{"formula": "zinc blende ZnO with Be on 16.7% of the cation sites", "case": "stress-free, one quasi-random Zn40Be8O48 cell", "xc": "r2SCAN+rVV10", "average volume per cation [Å³]": 21.40}
{"formula": "magnesium-doped ZrO2 in the polar Pca2_1 phase, Mg on 3.12% of cation sites with compensating V_O on 1.56% of O sites", "case": "(111) film at 0% biaxial strain, one quasi-random Zr31MgO63 cell, lowest unconstrained path found for polarization reversal in 32 formula units", "xc": "r2SCAN+rVV10", "volume per cation site (TS) [Å³]": 33.84, "calculated bandgap (at the transition state) [eV]": 4.39}
{"formula": "Be-substituted wurtzite Zn0.67Mg0.33O (16.7% cation-site substitution)", "case": "stress-free, one quasi-random Zn24Mg16Be8O48 cell, lowest unconstrained path found for polarization reversal in 48 formula units", "xc": "r2SCAN+rVV10", "volume per cation site (TS) [Å³]": 21.86, "c/a ratio at the saddle point": 1.586, "calculated bandgap (at the transition state) [eV]": 2.55}
{"formula": "tetragonal (P42/nmc) ZrO2 with Y on 12.5% of the cation sites and compensating vacancies on 3.12% of the O sites", "case": "stress-free, one quasi-random Zr28Y4O62 cell", "xc": "r2SCAN+rVV10", "average volume per cation [Å³]": 33.86}